First-principles data

MACE-MPA-0 (machine-learned potential) gives Ti₂ZrN₂O (space group I4mm) a formation energy of -1.95 eV/atom.
PBEsol gives Al₄CuAg (space group P4/mmm) a volume of 17.3 Å³/atom.
LDA gives In2PSb (space group P-4m2) (P-4m2 order with 50% unlike pairs) (remark: doubtful: it includes the strain energy of another functional's geometry) an energy relative to the Pmm2 order of -0.163 meV/atom.
PBEsol predicts that GaAlP2 (space group P3m1) (remark: without LO-TO splitting) has a highest zone-center phonon frequency of 444 cm-1.